Within MACE-MPA-0 (machine-learned potential), Cu1 O1 Te1 V1 [P4/nmm] (+1% biaxial strain in (001), no Poisson relaxation) is found to have an energy relative to the unstrained cell of 1.453 meV/atom and a mean in-plane stress, positive in tension of 1.344 GPa.